First-principles data

[PBE0-D3(BJ)//ωB97X-D3(BJ)] the gas-phase dissociative electron attachment e⁻ + ScEt2(OH) → ScEt(OH)⁻ + C2H5 (remark: not checked against measurements): thermochemical reaction threshold ΔE(0 K) = 2.06 eV
[PBE0-D3(BJ)//ωB97X-D3(BJ)] the gas-phase dissociative electron attachment e⁻ + BH(tBu)2 → B(tBu)2⁻ + H (remark: not checked against measurements; a ground state's spin is unsure): thermochemical reaction threshold ΔE(0 K) = 4.30 eV
[PBE0-D3(BJ)//ωB97X-D3(BJ)] gas-phase dissociative ionization e⁻ + WCl5(NMe3) → WCl5⁺ + NMe3 + 2 e⁻ (remark: not checked against measurements): thermochemical reaction threshold ΔE(0 K) = 9.58 eV
[ωB97M-V//ωB97X-D3(BJ)] the gas-phase dissociative electron attachment e⁻ + Ru(NH2)(hfac)(CO)2 → Ru(hfac)(CO)2⁻ + NH2, hfac: hexafluoroacetylacetonato (remark: not checked against measurements): thermochemical reaction threshold ΔE(0 K) = -0.28 eV
[CCSD(T)//ωB97X-D3(BJ)] gas-phase dissociative ionization e⁻ + SiCl2(OSiMe3) → SiCl(OSiMe3) + Cl⁺ + 2 e⁻ (remark: not checked against measurements): thermochemical reaction threshold ΔE(0 K) = 15.63 eV
[CCSD(T)//ωB97X-D3(BJ)] gas-phase dissociative ionization e⁻ + ScCl3(OMe2) → ScCl3 + Me2O⁺ + 2 e⁻ (remark: not checked against measurements): thermochemical reaction threshold ΔE(0 K) = 11.57 eV
[PBE0-D3(BJ)//ωB97X-D3(BJ)] gas-phase e⁻ + MoO2Cl2(OC4H8) → MoO2Cl(OC4H8) + Cl⁺ + 2 e⁻, thf: tetrahydrofuran (remark: not checked against measurements): thermochemical reaction threshold ΔE(0 K) = 16.34 eV
[r²SCAN-D4//ωB97X-D3(BJ)] dissociative electron attachment to gas-phase BH2(NiPr2) forming NiPr2⁻ and BH2 (remark: not checked against measurements): thermochemical reaction threshold ΔE(0 K) = 4.57 eV
[B2GP-PLYP-D3(BJ)//ωB97X-D3(BJ)] the gas-phase ion-pair formation e⁻ + HNMe2 → NMe2⁺ (rearranged) + H⁻ + e⁻, parent molecule: dimethylamine (remark: not checked against measurements): thermochemical reaction threshold ΔE(0 K) = 9.09 eV
[CCSD(T)//ωB97X-D3(BJ)] gas-phase dissociative ionization e⁻ + BMe2(dmae) → BMe2⁺ + dmae + 2 e⁻, dmae: 2-dimethylaminoethoxo (remark: not checked against measurements): thermochemical reaction threshold ΔE(0 K) = 12.17 eV
[CCSD(T)//ωB97X-D3(BJ)] ionizing electron–Co(CO)3(NO) collision producing Co(CO)2(NO) + CO⁺ + 2e in the gas phase (remark: not checked against measurements; some of this molecule's thresholds have a large triples correction): thermochemical reaction threshold ΔE(0 K) = 15.75 eV
[ωB97M-V//ωB97X-D3(BJ)] the gas-phase dissociative ionization e⁻ + WOCl4(py) → WOCl3(py) + Cl⁺ + 2 e⁻, py: pyridine (remark: not checked against measurements): thermochemical reaction threshold ΔE(0 K) = 15.27 eV